## Mn2PbO6 (space group P-31m)
DFT (r2SCAN) results
remark: not the ground state; without LO-TO splitting
highest zone-center phonon frequency: 678 cm⁻¹

## Rh3Sc2Y (space group P4/mmm), neutral Sc on the Y site (Sc_Y), simulation box of 24 atoms
DFT (r2SCAN) results
mean outward shift of the defect site's first shell of neighbours: -0.036 Å
largest shift of a host atom: 0.056 Å

## Ga2Cu2ZrY (space group P-6m2)
vdW-DF2 results
density of states within about 0.2 eV of the Fermi level: 0.806 states/eV per atom

## YSc2Ga3N6 (space group C2/m)
DFT (PBEsol) results
calculated widest gap near the Fermi level: 1.386 eV
calculated gap between filled and empty levels: 1.386 eV

## Al3PtRu2 (space group Cmmm), neutral vacant Al site (Va_Al) (14-fold site), 24-atom supercell, elemental reference states
r2SCAN+SOC results
remark: doubtful: it includes the strain energy of another functional's geometry
formation energy: 4.64 eV

## Y2CuTe (space group Cmcm), (100) surface, 8.1 Å film
r2SCAN+SOC results
work function: 3.30 eV

## Hf5Sb3 (space group Fmmm), neutral Hf interstitial (Hf_i), 32-atom supercell, Hf-rich conditions
MACE-MPA-0 (machine-learned potential) results
formation energy: 3.81 eV

## PtGeS2Se (space group C2/m), neutral S on the Ge site (S_Ge), simulation box of 30 atoms
r2SCAN+rVV10 results
calculated widest gap near the Fermi level: 0.594 eV
calculated gap between filled and empty levels: 0.594 eV